compound; case; method; remark; result
clean Rh(111); ordered monolayer of the phosphonic acid C4H11O3P (R-PO(OH)2 → RPO3* + H2, R = butyl), 3.22 molecules per nm², 1 per cell; rev-vdW-DF2; -; "no. of gauche bonds in tails 0 per cell; average number of bonds between adsorbate and surface, Nb 3 per molecule; bond length ⟨r(O_mol–Rh_surf)⟩ 2.04 Å"
Sn(NMe2)4 adsorbed on Si(100)-(2×1), with one NH2 and one H on each dimer, and every NH2 on the same side of the row; coverage 0.85 per nm², intact; RPBE-D3//r2SCAN+rVV10; not checked against measurements; adsorption energy, defined as E(adsorbate/surface) − E(surface) − E(free adsorbate) -0.74 eV